First-principles data

## Nb4ZnS8 (F-43m)
r²SCAN results
bulk modulus: 87 GPa

## Sr4GdSn11O16 (P1)
r²SCAN results
bulk modulus: 36 GPa

## Cu4Zn2InO8 (I4/mmm)
r²SCAN results
bulk modulus: 144 GPa

## FeV2 (I4/mmm)
r²SCAN results
bulk modulus: 133 GPa

## Al4SiO8 (C2/m)
r²SCAN results
bulk modulus: 204 GPa
measured: Al4SiO8 (mullite, Pbam): bulk modulus 167.5 GPa (single crystal, 298 K, derived from single-crystal elastic constants, resonant ultrasound spectroscopy)

## Cu3Na3P2 (R-3m)
r²SCAN results
bulk modulus: 43 GPa

## Mo5ReAsTe7 (P1)
r²SCAN results
bulk modulus: 36 GPa

## Ti5C4As (P6_3/mmc)
r²SCAN results
bulk modulus: 222 GPa